compound; symmetry; method; mean atoms-in-molecules (AIM) basin volume for Cu [Å³]; mean atoms-in-molecules (AIM) basin volume for S [Å³]; mean atoms-in-molecules (AIM) basin volume for F [Å³]
Cu3SF2; Imm2; r²SCAN; 11.6; 17.4; 11.6